| Compound | Space group | System | Functional | Calculated E_gap (HOMO-LUMO) [eV] |
|---|---|---|---|---|
| monoclinic tantalum diarsenide | C2/m | neutral O at an interstitial site (O_i), simulation box of 36 atoms | HSE06 | 0.030 |
| orthorhombic CaGe2O5 | - | Ge-site Au (Au_Ge) (6-fold site), 1/8 substitution | r2SCAN | 0.593 |
| orthorhombic Ga4N2PAs | Amm2 | As-site Sb (Sb_As), 1/6 substitution | HISS | 0.101 |
| tetragonal copper cadmium germanium selenide | - | - | r²SCAN0 | 1.681 |